Computed values

monoclinic CaGeO₃ (calcium metagermanate) in C2/c was studied in r2SCAN, where its vibrational contribution to the free energy at 50 K equals 69 meV/atom, its vibrational contribution to the free energy at 100 K equals 68 meV/atom, its vibrational contribution to the free energy at 200 K equals 59 meV/atom, its vibrational contribution to the free energy at 298 K equals 43 meV/atom, its vibrational contribution to the free energy at 600 K equals -43 meV/atom and its vibrational contribution to the free energy at 1000 K equals -211 meV/atom. Within r2SCAN, CrB-type YGe in Cmcm is found to have a vibrational contribution to the free energy at 50 K of 27 meV/atom, a vibrational contribution to the free energy at 100 K of 23 meV/atom, a vibrational contribution to the free energy at 200 K of 4 meV/atom, a vibrational contribution to the free energy at 298 K of -28 meV/atom, a vibrational contribution to the free energy at 600 K of -167 meV/atom and a vibrational contribution to the free energy at 1000 K of -411 meV/atom.